First-principles data

## Au4Mg3Y in P4/mmm
OFR2 results
heat of formation: -0.64 eV per atom